First-principles data

With HSE, we obtain for K2BaNp2S7 (I4/mmm) a calculated band gap of 1.17 eV.

With r²SCAN, we obtain for Mn$_5$Si$_3$ (#140) a Bader volume averaged over Mn sites of 11.2 Å³ and a Bader volume averaged over Si sites of 15.0 Å³.

With r²SCAN, we obtain for MoRu$_6$Al$_5$ (#65) an enthalpy of formation of -0.66 eV per atom.

Calculations on Rb$_2$CoBeH$_6$ (#164) with HSE yield a calculated energy gap for one spin direction of 4.63 eV.